Computed values

* CaHg<sub>2</sub> in P6/mmm, #191: r2SCAN+SOC mean density of states in a window of roughly ±0.4 eV centred on E<sub>F</sub> 0.403 states/eV per atom
* Ni<sub>3</sub>ZnSi<sub>2</sub> in P6/mmm, #191, Co<sub>Ni</sub>, 1/18 substitution: SevenNet-0 (machine-learned potential) substitutional energy -0.02 eV
* CoPt<sub>4</sub> in R-3m, #166, (10-11) facet, 4.7 Å thick layer: PBEsol+DMFT largest lasting magnetic moment of any d shell in the paramagnetic regime 1.613 Bohr magnetons, largest instantaneous d-electron local moment 1.935 Bohr magnetons
* Sr<sub>5</sub>Ca<sub>2</sub> in C2/c, #15: PET-OMAD-S (machine-learned potential) bulk elastic modulus 13 GPa
* TaW3Se6Te2 in Pmm2, Ga substituting for W (site 2 of 3), 1 in 6: rVV10 mean density of states in a window of roughly ±0.4 eV centred on E<sub>F</sub> 0.524 states/eV per atom
* fluorite-type AuGa<sub>2</sub>, (1 1 1) facet, 14.0 Å thick layer: r2SCAN+rVV10 mean density of states in a window of roughly ±0.2 eV centred on E<sub>F</sub> 0.376 states/eV per atom
* Ba2CuAuAs2 in C2/m: r²SCAN cell volume per atom 26.3 Å3/atom
* IrPdGe in P4/nmm, #129: r²SCAN formation energy -0.27 eV atom⁻¹
* L12 TiPt<sub>3</sub> in Pm-3m, #221, Ir<sub>Ti</sub>, 1/8 substitution: r²SCAN (remark: doubtful) mean density of states in a window of roughly ±0.4 eV centred on E<sub>F</sub> 0.660 states/eV per atom
* Ti<sub>2</sub>MoGe<sub>6</sub> in C222, #21, Ta<sub>Ti</sub>, 1/8 substitution: r²SCAN mean density of states in a window of roughly ±0.4 eV centred on E<sub>F</sub> 0.340 states/eV per atom
* Cr<sub>2</sub>Te<sub>2</sub>BrI in Pmm2, #25, sheet, thickness 1 layer: LDA mean density of states in a window of roughly ±0.2 eV centred on E<sub>F</sub> 0.311 states/eV per atom, near-E<sub>F</sub> spin polarization 77.22 %, maximum atom-resolved spin moment 3.093 Bohr magnetons
* Ca<sub>2</sub>AlTaO<sub>6</sub> in P2<sub>1</sub>/c, #14, (0 1 0) facet, 5.4 Å thick layer: r²SCAN ionization energy 5.22 eV
* UFe₄Sn₂(100) slab in P4₂/mnm, thickness t = 10.6 Å: LDA workfunction 4.34 eV
* β-gallium mononitride, vanadium substitutional on Ga, 1/16 substitution: TASK theoretical widest gap in the density of states around E<sub>F</sub> 2.031 eV, theoretical electronic gap between occupied and empty levels 0.914 eV [lab value: undoped GaN (cubic, F-43m): band gap = 3.23 eV (300 K)]
* La<sub>3</sub>AuGa<sub>3</sub>Ge<sub>2</sub> in P31m, #157, Zn<sub>Au</sub>, 1/6 substitution: GGA-PBEsol substitutional energy 0.61 eV
* Ta<sub>2</sub>MoN<sub>3</sub> in Pmc2<sub>1</sub>, #26, (0 1 0) facet, 8.9 Å thick layer: r²SCAN mean density of states in a window of roughly ±0.2 eV centred on E<sub>F</sub> 0.564 states/eV per atom